Computed values

- Hf2N [P42/mnm], +2.25% biaxial strain in the (001) plane, other dimensions held: DFT (PBEsol) (remark: doubtful) ΔE vs. the undeformed cell 22.20 meV per atom
- 4H-SiC [P63mc], (0001) plane strained biaxially by -1.2%: HSE06@PBE theoretical bandgap 3.08 eV; vs measured: unstrained SiC (4H, P63mc): band gap 3.1 eV (298 K)
- CeB6 [Pm-3m], -0.5% uniaxial strain along [111]: PBEsol+D3(BJ) net spin moment 0.09 μB per atom
- orthorhombic N5 Sc4 Y1 [Immm], (001) plane strained biaxially by -1.5%: PET-OMat-S (machine-learned potential) volume per atom 11.9 Å³/atom
- wurtzite GaN [P63mc]: r2SCAN meta-GGA Debye characteristic temperature from elastic data 636.1 K; vs measured: Debye temperature 600 K (298 K)
- double perovskite Sr2MgWO6 [I4/m], [001] axis strained by +1.6%, remaining dimensions unchanged: DFT (PBEsol) average distance from each atom to its closest neighbor 2.077 Å, minimum distance from O to its nearest neighbors 1.924 Å, largest O–ligand distance in the first coordination shell 2.108 Å
- Pb1 Se1, freestanding sheet: DFT (PBE) a-axis length 4.403 Å, average distance from each atom to its closest neighbor 2.820 Å, distance between the outermost atomic planes 2.875 Å, minimum distance from Se to its nearest neighbors 2.820 Å, largest Se–ligand distance in the first coordination shell 3.114 Å
- anatase-type SnO2 [I41/amd]: GW (G0W0@PBE) theoretical minimum direct band gap 3.670 eV; vs measured: SnO2 (P42/mnm): band gap 3.5 eV (approximate)